DFT results

Q: What does PBEsol give for Pt2Al (space group Cmc21) (remark: without LO-TO splitting)?
A: The top optical phonon is 356 cm-1.

Task: estimate the HSE06 result for NiAs-type SnCu (+1% equibiaxial strain in (0001)) (remark: without LO-TO splitting).
Answer: top optical phonon 227 cm-1

Q: What does PBEsol give for PbCuAgGeS3Se (space group P1)?
A: The calculated smallest direct gap is 1.283 eV.

Task: estimate the vdW-DF-C09 result for In3GaP3Sb (space group Pmm2) (remark: doubtful: it includes the strain energy of another functional's geometry).
Answer: energy of formation -0.14 eV/atom

Task: estimate the HSE06 result for Ti4CuInN2 (space group P-6m2).
Answer: calculated band gap 0.00 eV

Q: What does PET-MAD-S 1.6 (machine-learned potential) give for Hg2STe (space group P3m1) (remark: without LO-TO splitting)?
A: The top optical phonon is 267 cm-1.

Task: estimate the PBEsol result for B6Sb5P (space group P31m) (strained +3% in shear between [11-20] and [0001]).
Answer: energy relative to the unstrained cell 3.684 meV/atom and shear stress 2.375 GPa

Task: estimate the HSE06 result for BeNbOsGa (space group F-43m).
Answer: calculated smallest direct gap 0.886 eV

Q: What does optB88-vdW give for BiSbTe2Br2 (space group Pm)?
A: The volume is 35.4 Å³/atom.

Q: What does r2SCAN give for ZrTa2C (space group Cmmm)?
A: The energy of formation is -0.51 eV/atom.

Task: estimate the HSE06 result for CaMg2S3 (space group Immm).
Answer: calculated band gap 4.13 eV

Q: What does PET-OMAD-S (machine-learned potential) give for MgCuP (space group F-43m)?
A: The shear modulus (Hill average) is 43.03 GPa, the Young's modulus (Hill average) is 110.8 GPa, the elastic constant C11 is 139.8 GPa, the elastic constant C12 is 60.27 GPa, the elastic constant C44 is 45.37 GPa and the Poisson's ratio (Hill average) is 0.287.

Task: estimate the PET-OMAD-S (machine-learned potential) result for CuIn3Sb2Te2 (space group P-4m2) (remark: without LO-TO splitting).
Answer: top optical phonon 181 cm-1

Task: estimate the PBEsol+D3(BJ) result for Zn3HgS3Te (space group Pmm2).
Answer: density of states within about 0.2 eV of the Fermi level 0.028 states/eV per atom

Task: estimate the PBEsol0 result for B3NP2 (space group Imm2) (+1.5% uniaxial strain along [010]).
Answer: calculated band gap 2.08 eV

Task: estimate the r2SCAN result for Sr2Mg5Ga3 (space group Amm2) (remark: doubtful: the cell and its end members may not have kept one structure).
Answer: energy of mixing from SrGa4 and SrMg4 in the I4/mmm structure -116.3 meV/atom

Task: estimate the PBEsol result for SrY2Ag2Au (space group I4mm).
Answer: elastic Debye temperature 218.6 K

Task: estimate the PBEsol result for Cu3Au-type MnPt3 (-0.8% equibiaxial strain in (110)) (remark: without LO-TO splitting).
Answer: top optical phonon 218 cm-1

Q: What does r2SCAN give for monoclinic tungsten trioxide (space group P2_1/c) (+3% [010] uniaxial strain) (remark: doubtful: the cells may differ in a second way, such as a distortion that only some of them made, so their differences needn't come from the stated change)?
A: The lowest optical phonon at the zone centre (negative if imaginary) is 38.19 cm⁻¹.

Task: estimate the LDA result for TiNbAu (space group P-3m1).
Answer: density of states within about 0.2 eV of the Fermi level 0.730 states/eV per atom

Task: estimate the PBEsol result for ZnSc2SnN4 (space group I-4).
Answer: lowest optical phonon at the zone centre (negative if imaginary) 151.6 cm⁻¹, mean electronic relative permittivity 6.799, long-wavelength refractive index (mean over directions) 2.607 and birefringence (extraordinary less ordinary index) 0.003

Q: What does optB88-vdW give for Si5C (space group I-4m2)?
A: The volume is 16.8 Å³/atom.

Q: What does PBEsol give for BaFeRhP2 (space group I-4m2)?
A: The lowest optical phonon at the zone centre (negative if imaginary) is 89.82 cm⁻¹.

Q: What does LAK give for ruthenium monoboride (RuB) (space group P-6m2)?
A: The density of states within about 0.2 eV of the Fermi level is 0.272 states/eV per atom and the mean Fermi velocity is 6.819 10⁵ m/s.